First-principles data

| compound | symmetry | theory | remark | energy relative to the ordered P4/nmm structure [meV atom⁻¹] |
|---|---|---|---|---|
| Al1 Co1 Ge1 | No. 119 | r²SCAN | doubtful | -49.32 |